* surface reaction SiCl₂_ads → SiCl_ads + Cl_ads on single-crystal Rh(211): r2SCAN+rVV10//rev-vdW-DF2 (remark: the same calculation in rev-vdW-DF2 missed its lab check; the slab's lower magnetic state isn't used) activation barrier from the adsorbed reactant 0.03 eV, energy of the transition state relative to the gas-phase reactant -4.47 eV
* the reaction HBr* → Br* + H* on Si-terminated C54-TiSi2(111) precovered with 8.8 Br per nm², 1.36 nm² cell: RPBE//rev-vdW-DF2 (remark: the surface itself rearranges; an adsorbed state may be short-lived; the layer has a lower arrangement that the search missed; the layer rearranges into a higher form than its reference, and a lower one may exist; the search may have missed a lower arrangement of the layer; may include a further rebuilding of the surface; the layer is metastable) activation barrier from the adsorbed reactant 1.25 eV